formula & space group & case & theory & result \\
\hline
VO2(M1) & P21/c & (011) surface & r2SCAN meta-GGA & E_ads of H2O (r2SCAN) -0.77 eV \\
Cu23O12 (0001) & P-3m1 & slab: large & r2SCAN meta-GGA & E_ads of H2O (r2SCAN) -1.03 eV; E_ads of NH3 (r2SCAN) -1.58 eV; E_ads(H2O) − E_ads(NH3) (r2SCAN) 0.55 eV \\
Cu3Ti4Te8 & P-3m1 & (0001) surface, slab: large & r2SCAN meta-GGA & E_ads of H2O (r2SCAN) -0.67 eV; E_ads of NH3 (r2SCAN) -1.10 eV; E_ads(H2O) − E_ads(NH3) (r2SCAN) 0.43 eV \\
MnCo3B4 (001) & Pm & slab: large & r2SCAN meta-GGA & E_ads of H2O (r2SCAN) -0.73 eV \\
CrRuB8 & P21/c & (10-1) surface, slab: large & r2SCAN meta-GGA & E_ads of H2O (r2SCAN) -0.54 eV \\
Ca2SnO4 (calcium orthostannate) & Pbam & (111) face & r2SCAN meta-GGA & E_ads of H2O (r2SCAN) -1.12 eV \\
Rh5AgSn2 & I41/amd & (102) surface, slab: large & r2SCAN meta-GGA & E_ads of H2O (r2SCAN) -0.44 eV; E_ads of NH3 (r2SCAN) -0.97 eV; E_ads(H2O) − E_ads(NH3) (r2SCAN) 0.52 eV \\